DFT results

With HSE06 on r²SCAN+rVV10 geometries, we obtain for antipolar orthorhombic (Pbca) ZrO2 (clamped to the polar phase's (101) plane at -2% biaxial strain, in its own lowest orientation) (remark: not checked against measurements) an energy relative to the polar Pca21 film of -16.5 meV per formula unit. Calculations on the aqueous equilibrium [Si(C3H2O4)(OH)4]²⁻ + C3H4O4 ⇌ [Si(C3H2O4)2(OH)2]²⁻ + 2 H2O (ligand, in any protonation state: malonate) with LC-ωPBE-D3(BJ)/SMD//B3LYP-D4 with no outer waters (remark: not checked against measurements, and ωB97M-V/SMD's mean absolute error on binding constants is 9.3 log units) yield a log10 of the equilibrium constant at 25 °C of 8.0. With r²SCAN-D4//ωB97X-D3(BJ), we obtain for the gas-phase abstraction ScBr3 + CH3 → ScBr2 + CH3Br (remark: the same calculation in ωB97M-V missed its lab check on activation energies; the saddle lies below the separated products) an activation enthalpy at 298 K (from separated reactants, doublet path) of 54.0 kJ/mol. Calculations on a Zr atom (in C6H18N3Zr; bonded to 3 N, and to 3 O of the surface) of the adsorbed product of the step O-H* + Zr(NMe2)4 → O-Zr(NMe2)3* + HNMe2 on am-HfO2 with a surface OH concentration of 6.7 per nm² (coverage 0.84 per nm²) with HSE06 ΔSCF on r²SCAN+rVV10 geometries (remark: not checked against measurements; one small patch, and a learned potential made the glass; the product may have lower forms; less sure for a transition metal in a compound) yield a core-level Zr 3d5/2 binding-energy shift (relative to Zr bonded to 4 N in gaseous Zr(NMe2)4) of -0.29 eV. Calculations on an O atom (bonded to 1 Ga and 3 Zn; to 3 Zn without the defect; 3.78 Å from the defect) at interstitial H (charge -1; as a hydroxyl; nearest metals Zn at 2.4 Å, Zn at 2.5 Å, Zn at 2.6 Å, Zn at 2.6 Å and Zn at 2.8 Å) in amorphous gallium zinc oxide with an atomic Ga:Zn ratio of 1:5 with LAK on r²SCAN geometries (remark: such values missed their lab check; a learned potential made the glass; it may ionize in a larger cell; metals trap two of the electrons, and in HSE06 such forms are almost never as stable as charge +1; includes a lasting rearrangement of the glass) yield a quadrupole coupling C_Q of ¹⁷O of -2.37 MHz. Calculations on a potassium substitutional on germanium (K_Ge) in rutile GeO2 with HSE06 yield a distance from the K atom to its nearest neighbour, O (charge +2) of 2.23 Å, a displacement of the K atom from the lattice site (charge +2) of 0.86 Å, a distance from the K atom to its nearest neighbour, O (charge -1) of 2.16 Å, a displacement of the K atom from the lattice site (charge -1) of 0.48 Å, a distance from the K atom to its nearest neighbour, O (charge -2) of 2.12 Å and a displacement of the K atom from the lattice site (charge -2) of 0.43 Å. With HSE06 on r²SCAN geometries, we obtain for a Zn atom (bonded to 4 O; 3.85 Å from the defect) at an O vacancy (charge 0; the missing O was bonded to 2 In and 2 Zn; nearest metals Zn at 1.6 Å, Zn at 1.8 Å, In at 1.8 Å, In at 2.5 Å and Zn at 3.7 Å) in amorphous indium gallium zinc oxide with an atomic ratio of In:Ga:Zn = 3:1:1 (remark: such values missed their lab check; a learned potential made the glass; the sign means little, as η is near 1) a quadrupole coupling C_Q of ⁶⁷Zn of 21.6 MHz. Calculations on an H atom (neighbours Zn at 1.58 Å (which has 3 O); nearest O at 2.69 and 2.85 Å) at an O vacancy holding one H (charge -1; as H on metal; the missing O was bonded to 2 In and 2 Zn; nearest metals Zn at 2.1 Å, In at 2.2 Å, In at 2.3 Å, Zn at 2.8 Å and Zn at 3.0 Å) in amorphous indium zinc oxide with an atomic In:Zn ratio of 1:3 with LAK on r²SCAN geometries (remark: such values missed their lab check, which had only other elements; a learned potential made the glass; it may ionize in a larger cell; metals trap two of the electrons, and in HSE06 such forms are almost never as stable as charge +1) yield a quadrupole coupling C_Q of ²H of 0.067 MHz and a field-gradient asymmetry η of 0.06. Calculations on the reaction CH3* + H* → CH4(g) (recombinative desorption) at two neighbouring top atoms (Ga-CH3 and Ga-H) on otherwise H-covered Al0.5Ga0.5N(0001) (H on three top atoms in four, 1.02 nm² cell) with r²SCAN+rVV10 (remark: one random arrangement of the alloy) yield a zero-point correction to the activation barrier of -0.08 eV and a zero-point correction to the reaction energy (to the separated products) of 0.01 eV. Calculations on the reaction Ge-Se + NH3 → Ge-NH2 + H-Se of one molecule with one Ge-Se bond in non-crystalline GeSe2 (at one 2.4 Å bond picked for a low transition state, with the attacked Ge bonded to 4 Se, and the leaving Se to 2 Ge at an angle of 79° to the bond, at the transition state) with r²SCAN+rVV10 (remark: a learned potential made the glass; a higher saddle may lie on the way) yield a Bader charge of the attacked Ge of 1.29 e, a Bader charge of the leaving Se of -0.21 e, a Bader charge of the molecule's N of -1.31 e and a Bader charge of the transferred H of 0.01 e. With ωB97X-D3(BJ), we obtain for the gas-phase formation of RuClF4 and SiCl3F from RuF5 and SiCl4 via ligand exchange a Ru-F distance (reacting bond in the first reactant) of 1.83 Å, a Ru-F Mayer bond order (reacting bond in the first reactant) of 0.89, a Hirshfeld charge on the Ru in the first reactant of 1.02 e, a Si-Cl distance (reacting bond in the second reactant) of 2.02 Å, a Si-Cl Mayer bond order (reacting bond in the second reactant) of 1.25 and a Hirshfeld charge on the Si in the second reactant of 0.34 e. Calculations on sulfur atom replacing aluminum at the Σ3 [1-10](112) symmetric tilt grain boundary in IrAl of CsCl type (substituting on the most compressed Al site, one solute atom per 0.88 nm²) with r²SCAN (remark: not checked against measurements) yield a segregation energy from a substitutional site in bulk IrAl (negative if bound) of -0.66 eV. With r²SCAN, we obtain for an O atom (bonded to 1 In and 2 Ga; 3.29 Å from the defect) at interstitial H (charge -1; as H on metal; nearest metals Ga at 1.6 Å, In at 2.1 Å, Ga at 3.0 Å, Ga at 3.0 Å and Ga at 3.3 Å) in amorphous indium gallium oxide with an atomic In:Ga ratio of 1:5 (remark: not checked against measurements; a learned potential made the glass; usually not the lowest form at this charge; without the cell's charged background, about 0.2 eV higher per unit of positive charge; with the core hole its sign may differ) an initial-state O 1s binding-energy shift (relative to its element's mean in the defect-free film) of -0.28 eV and an initial-state O 1s binding-energy shift (relative to the same atom without the defect) of -0.02 eV. With rev-vdW-DF2, we obtain for inward migration of hydrogen at the Co/Si-terminated (100) surface of CoSi (the most weakly bound atom of an adsorbed layer of 10.3 H atoms/nm² (8 per cell), with the others left on the surface, from its most stable site up to 2.15 Å deep to that 2.15 to 4.3 Å deep) (remark: not checked against measurements; metastable, as a structure with two adatoms bonded lies lower; a lower minimum on the outer side makes the barrier from there higher; not the effective barrier, as the route passes a lower minimum that would trap the atom) an energy of the saddle point relative to the starting site (without zero-point energy) of 0.65 eV. With r²SCAN, we obtain for an In atom (bonded to 5 O; to 6 O without the defect; 3.98 Å from the defect) at an O vacancy (charge 0; the missing O was bonded to 2 In and 1 Ga; nearest metals Ga at 1.5 Å, In at 1.9 Å, In at 2.4 Å, In at 3.2 Å and Ga at 3.3 Å) in amorphous indium gallium oxide with an atomic In:Ga ratio of 2:1 (remark: not checked against measurements; a learned potential made the glass; with the core hole its sign may differ) an initial-state In 1s binding-energy shift (relative to its element's mean in the defect-free film) of -0.10 eV and an initial-state In 1s binding-energy shift (relative to the same atom without the defect) of 0.03 eV. With HSE06, we obtain for a normal Si-Si bond with 2 extra H atoms near the interface of SiO2 on the (001) face of Si0.75Ge0.25 strained to Si (1.5 Å into the Si0.75Ge0.25 from interface 1) (remark: one site in one model) a net spin moment (charge state +1) of 1 μB and a largest Hirshfeld spin of one atom, on Ge (charge state +1) of 0.50 μB. With r²SCAN+rVV10, we obtain for the reaction Sn* + THF(g) → Sn(THF)* at a top Sn atom (originally bonded to 6 F) on (001) facet of SnF4 (1.65 nm² cell) (remark: not checked against measurements) a reaction energy of the ligand's uptake of -1.45 eV. With B3LYP-D4/C-PCM, we obtain for the first transition state in the aqueous cleavage of the B-O bond of B(OH)F-OSi(OH)3 (a cluster model of borosilicate glass) by H2F3⁻ (3 further explicit waters, etchant at 1 mol/L, associative path; at this point: B-F forms and 2 H transfers) a B-O distance (bond to the leaving group) of 1.354 Å, a magnitude of the imaginary frequency of 160 cm-1, a B-F distance (forming bond) of 2.155 Å and an angle between the forming bond and the bond to the leaving group of 99 degrees. With r²SCAN, we obtain for an unsupported nanowire of diameter 0.45 nm with its axis along [111], made of OsAl intermetallic [Pm-3m, #221] (6 atoms per repeat, as Al3Os3, 300 K, current along the wire) (remark: not checked against measurements; another spin state competes) a ballistic conductance (Fermi level shifted by -0.2 eV) of 3.99 G₀, a ballistic conductance (Fermi level shifted by -0.1 eV) of 4.00 G₀, a ballistic conductance (Fermi level shifted by +0.1 eV) of 3.99 G₀ and a ballistic conductance (Fermi level shifted by +0.2 eV) of 3.97 G₀. Calculations on the reaction O(surface) + H2S(g) → S(surface) + H2O(g) on initially bare α-Al2O3(1-102), after replacing 1.6 O per nm² by S (1.22 nm² cell) with HSE06//r²SCAN+rVV10 (remark: not checked against measurements) yield a mean reaction energy (from zero up to this coverage) of 0.58 eV and a mean reaction energy (from 0.8 per nm² up to this coverage) of 0.60 eV. With r²SCAN ΔSCF on r²SCAN+rVV10 geometries, we obtain for an N atom (bonded to C and N, and to Ti of the surface) of intact adsorbed 1,2,4-triazole on hydroxylated anatase TiO2(001) surface (4.7 terminal OH/nm²) (coverage 0.78 per nm²) (remark: the real surface's full reconstruction is left out) a core-level N 1s binding energy (from the vacuum level of the adsorbate-free surface, calibrated to one measured line) of 405.76 eV. Calculations on the reaction Ni(CH2CHCH2)(Cp)* → Ni(CH2CHCH2)* + (Cp)* on Ni-terminated δ-Ni2Si(100) (axes b < a < c) precovered with 1.9 CH2CHCH2 per nm² (1.05 nm² cell) with harmonic transition-state theory on r²SCAN+rVV10//rev-vdW-DF2 (remark: the same calculation in rev-vdW-DF2 missed its lab check on clean surfaces' barriers; the layer rearranges into a higher form than its reference, and a lower one may exist; may be too fast, as any rise to the separated fragments isn't counted) yield a log10 of the reaction probability per collision from the gas (300 °C, if the layer doesn't block it) of 0.0. Calculations on an ordered monolayer of the alkyne C14H26 (Si-H* + R-C≡CH → Si-CH=CHR*, R = dodecyl) on H-terminated Si(110) (one H per surface Si atom) with rev-vdW-DF2 (remark: not checked against measurements; a small difference, which magnifies errors) yield a reaction energy per added molecule (on going from 3.19 to 4.79 per nm², negative if favourable) of -2.8 eV. With DD-PBE0 on HSE06 geometries, we obtain for a lithium–tin defect pair (Li_i–Sn_Si) in α-quartz SiO2 [P3_221, #154] (charge 0, spin 1/2, about C1 symmetry, nucleus: Sn with 4 O at 1.96 to 2.11 Å, part of the defect and with the most spin) a net spin on the atom (in its Voronoi cell) of 0.485 electrons. Calculations on Al on In's site in bixbyite In2O3 [Ia-3] (charge 0, S6 symmetry, atom: the defect's Al, with 6 O as neighbours) with r²SCAN yield an on-site force constant (stiffest axis, with all other atoms held) of 13.6 eV/Å², an on-site force constant (middle axis, with all other atoms held) of 13.3 eV/Å² and an on-site force constant (softest axis, with all other atoms held) of 10.2 eV/Å². Calculations on manganese substituting for scandium at the coincidence interface of Al3Sc(111) with Si-terminated zinc-blende (3C) SiC(111) (one solute atom per 1.16 nm², matched at 4:13 surface cells, rotated by 13.9°, SiC strained by 4.1% and 4.1%) with PBEsol (remark: the same calculation in r2SCAN missed its lab check; an idealized interface, with no sites tried inside the SiC; the conductor would break within itself first) yield a Rice-Wang change in the work of separation per solute atom (negative if embrittling) (solute on the Al3Sc fracture surface) of 0.99 eV. Calculations on interstitial Ni at the Ga core of the 90° Shockley partial in GaP [F-43m] (Burgers vector 1/6⟨112⟩, line along ⟨110⟩, glide plane (111), core structure: glide set, with the double-period reconstruction, one defect per 15.4 Å of line) with r²SCAN (remark: this method missed its lab check in Si; includes the potential of a charged line, which depends on the cell) yield a binding energy to the dislocation (positive if they attract, Fermi level at mid-gap, charge +1 at the core and 0 in the bulk) of 0.66 eV and a binding energy to the dislocation (positive if they attract, charge +1) of 1.37 eV. With HSE06 (relaxed in HSE06), we obtain for V_O containing one H in a-SnO2 (mean over sites) (remark: a learned potential made the glass; not checked against measurements; in r2SCAN it would probably ionise first at some sites) a lowest single-hop barrier (charge +1, from H on metal to a hydroxyl) of 0.84 eV and a lowest single-hop barrier (charge +1, H moves among the metals) of 1.57 eV. Calculations on a Zn atom (bonded to 4 O at 1.89 to 1.98 Å) in amorphous indium zinc oxide with an atomic In:Zn ratio of 1:1 (defect-free, quenched sample 7) with LAK on r²SCAN geometries (remark: such values missed their lab check; a learned potential made the glass; the sign means little, as η is near 1) yield a quadrupole coupling C_Q of ⁶⁷Zn of -13.2 MHz. With RPBE//r²SCAN+rVV10, we obtain for the etch step (*N)(*O)2Si(NH2) + H2O(g) → (*N)(*O)2Si(OH) + NH3(g) (H2O replacing NH2) on amorphous Si2N2O with 1.7 NH2, 3.4 OH and 3.4 NH per nm² (at the Si that starts bonded to O at 1.63, O at 1.64, N at 1.71 and N at 1.72 Å, whose 1.71 Å bond breaks, 1.18 nm² cell) (remark: r2SCAN+rVV10 missed its lab check on barriers; its edge-sharing tetrahedra may be unusually reactive; one patch of a glass that a learned potential made; one site of one small amorphous model; the surface is metastable, as it has a lower form) an activation barrier (from the adsorbed state) of 1.26 eV, a transition-state energy (relative to the separated reactants) of 0.98 eV and a reverse barrier (from the adsorbed products) of 1.48 eV. With r²SCAN, we obtain for O_i near the a-HfO2/a-InGa3Zn2O8 interface (0.2 Å into the amorphous InGa3Zn2O8 from interface 1, bonded to 1 Hf + 1 O + 1 Zn at charge 0, bonded to 1 Hf + 1 In + 1 Zn at charge -2) (remark: one site in one model; shallow levels aren't counted; includes a wider rearrangement of the stack; the defect moves or rebonds away from this site; its depth differs with its charge) a stable charge with the Fermi level at the VBM of amorphous InGa3Zn2O8 of 0.00 e and a stable charge with the Fermi level at the CBM of amorphous InGa3Zn2O8 of -2 e. With r²SCAN with HSE06 band edges, we obtain for a potassium substitutional on hafnium (K_Hf) in hafnium zirconium oxide (HfZrO4) [Cmmm, #65] (with the pure elements as reservoirs) (remark: not checked against measurements) a formation energy with Fermi level in mid gap of 8.59 eV and a most stable charge with Fermi level in mid gap of -3 e.